First-principles data

When Ni₃TaMg₂Sb₃ [Cc, monoclinic] is calculated with r2SCAN + spin-orbit coupling, the band gap Eg including spin-orbit coupling (r2SCAN) is 0.47 eV. We ran HSE06 hybrid DFT on BaB₂S₄ [R3̄c, rhombohedral] and found that its calculated VBM–CBM gap is 3.90 eV. We ran r2SCAN meta-GGA on Au6ZnIn [P4/mmm] and found that its ε1 at 633 nm is -11 and its imaginary permittivity ε″ at 633 nm is 10. When UK₂AsS₅ [Cmc2₁, orthorhombic] is calculated with r2SCAN+rVV10, the net spin moment is 0.00 μB per atom. When AuPd₂Fr₂As₂ [C2/m, monoclinic] is calculated with r2SCAN+rVV10, the calculated VBM–CBM gap is 0.00 eV. When V₂Mn₃Co₃O₁₆ [P1, triclinic] is calculated with HSE06 hybrid DFT, the calculated VBM–CBM gap is 2.46 eV. When MgTiO₄B [P2₁/c, monoclinic] is calculated with r2SCAN+U, the electron density-of-states effective mass is 11 m_e, the Nc at 300 K is 8.8e+20 cm^-3, the energy offset of the next same-spin conduction band is 0.00 eV, the density-of-states mass md* for holes is 25 m_e, the Nv at 300 K is 3.2e+21 cm^-3 and the energy separation to the next valence band of the same spin is 0.00 eV. When lanthanum monotelluride [P6₃/mmc, hexagonal] is calculated with HSE06 hybrid DFT, the maximum absolute local magnetic moment on La (atomic-sphere integration) is 0.20 Bohr magnetons. We ran r2SCAN meta-GGA on TaZr₃ [Cmcm, orthorhombic] and found that its Zr 4d partial density of states at the Fermi level per eV per Zr atom is 0.70 and its Ta 5d partial density of states at the Fermi level per eV per Ta atom is 0.75. We ran r2SCAN meta-GGA on Ti4ZnN2 [Cmcm] and found that its zinc electric field gradient (Vzz) is 2.78 ×10²¹ V/m², its EFG asymmetry parameter η at the Zn site is 0.44, its Zn quadrupolar coupling magnitude is 8.19 MHz, its position of the highest-frequency peak in the zinc NQR spectrum is 2.37 MHz, its nitrogen electric field gradient (Vzz) is -0.49 ×10²¹ V/m² and its EFG asymmetry parameter η at the N site is 0.52. When GaCrCo₂ [P4/mmm, tetragonal] is calculated with r2SCAN meta-GGA, the absorptive part of the interband relative permittivity at 3 eV is 23 and the absorptive part of the interband relative permittivity at 5 eV is 7.5. We ran r2SCAN+rVV10 on AgTlSeCl₆ [P312, trigonal] and found that its calculated VBM–CBM gap is 1.81 eV. When Ga2CrTe4 [P-3m1] is calculated with r2SCAN+rVV10, the Cr quadrupolar coupling magnitude is 1.23 MHz and the position of the highest-frequency peak in the chromium NQR spectrum is 0.617 MHz. We ran r2SCAN meta-GGA on InAu₅Zr₆ [Immm, orthorhombic] and found that its avg. Bader charge (Zr) is 1.35 e, its avg. Bader charge (Au) is -1.51 e and its avg. Bader charge (In) is -0.55 e. We ran r2SCAN meta-GGA on Zn₃Ag₂Mg₂ [C2/m, monoclinic] and found that its absorptive part of the interband relative permittivity at 0.5 eV is 63, its absorptive part of the interband relative permittivity at 0.75 eV is 60, its absorptive part of the interband relative permittivity at 1 eV is 39, its absorptive part of the interband relative permittivity at 1.25 eV is 28, its absorptive part of the interband relative permittivity at 1.5 eV is 19 and its absorptive part of the interband relative permittivity at 2 eV is 16. When MgLa₅ [P4/mmm, tetragonal] is calculated with r2SCAN meta-GGA, the maximum ρλ over the transport axes is 32.1 ×10⁻¹⁶ Ω m². We ran HSE06 hybrid DFT on YAsS₄ [P1̄, triclinic] and found that its calculated VBM–CBM gap is 2.38 eV. When Mg4Ag2In3 [P-1] is calculated with r2SCAN meta-GGA, the silver electric field gradient (Vzz) is 0.66 ×10²¹ V/m² and the EFG asymmetry parameter η at the Ag site is 0.85. When La6BiAs2S3 [C2/m] is calculated with r2SCAN+rVV10, the L* is 59, the CIELAB a* is -4, the b* is -3 and the chroma in the CIE L*a*b* colour space is 5. We ran r2SCAN meta-GGA on Ba2Sr6PdPt [Fm-3m] and found that its plasma frequency ωp is 2.47 eV, its RMS Fermi velocity is 4.51 ×10⁵ m/s, its ρλ is 37.8 ×10⁻¹⁶ Ω m² and its spin polarisation of the current is -26 %. We ran r2SCAN meta-GGA on In₃Pd₂Ti₃ [P6̄2m, hexagonal] and found that its g(EF) is 0.44 per eV per atom. We ran r2SCAN meta-GGA on gold-197 Mössbauer spectra of ZnAuMgSc [F4̄3m, cubic] and found that its Au quadrupole splitting is 0.00 mm/s. We ran r2SCAN+rVV10 on ThCsSe₂Cl [P2₁/m, monoclinic] and found that its occupied Se 4p band center relative to the valence band maximum is -1.05 eV, its chlorine 3p occupation number per atom is 5.5 and its occupied Cl 3p band center relative to the valence band maximum is -2.61 eV. We ran r2SCAN+rVV10 on Ho₃TbLi₄Te₈ [R3̄m, rhombohedral] (remark: 4f levels left out) and found that its energy above the ground-state hull is 0.0 meV per atom, its D_calc is 6.28 g cm⁻³ and its formation energy per atom including spin-orbit coupling is -1.507 eV per atom.